First-principles data

* MgCp2 adsorbed on Ge(100)-(2×1), with one H on each dimer atom, coverage 0.78 per nm², intact: r2SCAN+rVV10 (remark: not checked against measurements) binding energy to the surface (negative if bound) -0.51 eV
* EtSH adsorbed on bare cubic TaN(100), distorted, coverage 0.65 per nm², intact: r2SCAN+rVV10 (remark: this method missed its lab check; the thin slab distorts; the surface is metastable, as it has a lower form) binding energy to the surface (negative if bound) -1.16 eV
* Hf(NMe2)4 adsorbed on amorphous HfO2 with 6.7 F per nm², coverage 0.84 × 10¹⁴ cm⁻², molecular state: HSE06-D3//r2SCAN+rVV10 (remark: not checked against measurements; one small patch, and a learned potential made the glass; the surface is metastable, as it has a lower form) binding energy to the surface (negative if bound) -2.92 eV
* atomic H adsorbed on hydroxylated monoclinic ZrO2(-111), with 2.3 terminal OH, 2.3 bridging OH and 2.3 H2O per nm², coverage of 0.75 × 10¹⁴ cm⁻²: HSE06-D3//r2SCAN+rVV10 (remark: not checked against measurements) binding energy to the surface (negative if bound) -0.91 eV, E(adsorbate/surface) − E(surface) − ½E(H₂) 1.35 eV
* HF adsorbed on Si(111), with one H on each top Si atom, coverage 0.87 per nm², intact: CCSD(T)-corrected RPA+rSE//r2SCAN+rVV10 (remark: not checked against measurements) binding energy to the surface (negative if bound) -0.08 eV
* adsorbed SiBrCl₃ on the silicon-terminated (210) surface of HfSi (indexed with b < c < a): RPBE//rev-vdW-DF2 (remark: the same calculation in rev-vdW-DF2 missed its lab check) ΔE_ads (negative for stable adsorption) 0.10 eV, ΔEf [HCl(g)/SiH₄(g)/HBr(g)/H₂(g) reference] -2.61 eV
* SiMe3(NMe2) adsorbed on bare Ti(0001), coverage 0.84 per nm², intact: rev-vdW-DF2 (remark: the same calculation in r2SCAN+rVV10 missed its lab check; the program warned about an electronic state; at best metastable, as a reacted form is lower in r2SCAN+rVV10) binding energy to the surface (negative if bound) -1.16 eV
* cyclo[CH(SiCl3)CHCHCHCH] adsorbed on Sc/Si-terminated ScSi(010) (axes c < a < b): optB88-vdW//rev-vdW-DF2 (remark: the same calculation in rev-vdW-DF2 missed its lab check; some starts fell apart, so it may be short-lived) ΔE_ads (negative for stable adsorption) -1.99 eV, ΔEf [HCl(g)/SiH₄(g)/CH₄(g)/H₂(g) reference] 1.32 eV